Computed values

r2SCAN+rVV10 gives triclinic C16H17NO4S2 [#2] an electron effective mass in a direction tilted 2 degrees from the a axis of 0.94 mₑ, an effective electron mass along a direction 15° from [010] of 5.1 mₑ and an electron effective mass at 2° from the normal to the ab plane of 38 mₑ.